DFT results

LaPdCd2 in Cmcm, orthorhombic was studied in PBEsol, where its ratio of the highest to the lowest resistivity by direction equals 2.69, its phonon-limited resistivity at 300 K along the best direction equals 18.85 μΩ cm, its resistivity at 300 K of a square wire 8 nm wide equals 30.7 μΩ cm, its Drude lifetime of the electrons at 300 K equals 13.9 fs, its plasma energy in PBEsol equals 3.49 eV and its phonon-limited resistivity at 77 K by Ziman's formula equals 5.98 μΩ cm.

Within PBEsol, Zr2SiAsPo2 in P-4m2, tetragonal is found to have a ratio of the highest to the lowest resistivity by direction of 12.57, a phonon-limited resistivity at 300 K along the best direction of 13.81 μΩ cm, a resistivity at 300 K of a square wire 8 nm wide of 29.7 μΩ cm, a Drude lifetime of the electrons at 300 K of 20.4 fs, a plasma energy in PBEsol of 3.47 eV and a phonon-limited resistivity at 77 K by Ziman's formula of 2.67 μΩ cm.

ReSi in P213, cubic was studied in PBEsol, where its ratio of the highest to the lowest resistivity by direction equals 1.00, its phonon-limited resistivity at 300 K along the best direction equals 61.33 μΩ cm and its resistivity at 300 K of a square wire 8 nm wide equals 77.0 μΩ cm.

Within PBEsol, Ti2ZnN in P63/mmc, hexagonal is found to have a ratio of the highest to the lowest resistivity by direction of 1.72, a phonon-limited resistivity at 300 K along the best direction of 27.22 μΩ cm, a resistivity at 300 K of a square wire 8 nm wide of 39.7 μΩ cm, a Drude lifetime of the electrons at 300 K of 11.4 fs, a plasma energy in PBEsol of 3.68 eV and a phonon-limited resistivity at 77 K by Ziman's formula of 4.46 μΩ cm.

TaMo in Cmmm was studied in PBEsol, where its ratio of the highest to the lowest resistivity by direction equals 1.12, its phonon-limited resistivity at 300 K along the best direction equals 5.27 μΩ cm and its resistivity at 300 K of a square wire 8 nm wide equals 11.7 μΩ cm.

Within PBEsol, LaRhSi in P213, cubic is found to have a ratio of the highest to the lowest resistivity by direction of 1.00, a phonon-limited resistivity at 300 K along the best direction of 87.38 μΩ cm, a resistivity at 300 K of a square wire 8 nm wide of 130.1 μΩ cm, a Drude lifetime of the electrons at 300 K of 12.3 fs, a plasma energy in PBEsol of 2.13 eV and a phonon-limited resistivity at 77 K by Ziman's formula of 16.88 μΩ cm.

Within PBEsol, ThPt2 in I4/mmm, tetragonal is found to have a ratio of the highest to the lowest resistivity by direction of 1.53, a phonon-limited resistivity at 300 K along the best direction of 5.19 μΩ cm, a resistivity at 300 K of a square wire 8 nm wide of 18.5 μΩ cm, a Drude lifetime of the electrons at 300 K of 31.5 fs, a plasma energy in PBEsol of 5.14 eV and a phonon-limited resistivity at 77 K by Ziman's formula of 1.17 μΩ cm.

rock-salt LuSe was studied in PBEsol, where its ratio of the highest to the lowest resistivity by direction equals 1.00, its phonon-limited resistivity at 300 K along the best direction equals 34.02 μΩ cm, its resistivity at 300 K of a square wire 8 nm wide equals 41.9 μΩ cm, its Drude lifetime of the electrons at 300 K equals 3.1 fs, its plasma energy in PBEsol equals 6.85 eV and its phonon-limited resistivity at 77 K by Ziman's formula equals 7.77 μΩ cm.